* MgCdB4H16 in Cmm2: PET-OMat-S+D3(BJ) (machine-learned potential) (remark: doubtful: the cell and its end members may not have kept one structure) ΔE_mix vs. P42nm MgB2H8 and P42nm CdB2H8 1.083 meV per atom